First-principles data

At the GGA-PBE level, Si4GeC3 in P3m1 (remark: doubtful: the cell and its end members may not have kept one structure) shows a mixing energy relative to SiC and SiGe in the P63mc structure of 240.3 meV atom⁻¹.

At the rSCAN level, Si4Ge3C in P3m1 (remark: doubtful: it includes the strain energy of another functional's geometry) shows a mixing energy relative to SiC and SiGe in the P63mc structure of 362.1 meV atom⁻¹.